Formula & Space group & System & Functional & ΔE$_{sub}$ [eV] \\
\hline
W$_{2}$AuAl$_{5}$ & No. 123 & Zn dopant on an Au site, 1 in 4 & PBE & -0.92 \\
ZrTi$_{2}$N$_{3}$ & No. 139 & W dopant on a Ti site, 1 in 10 & PET-MAD-S 1.6 (machine-learned potential) & 4.08 \\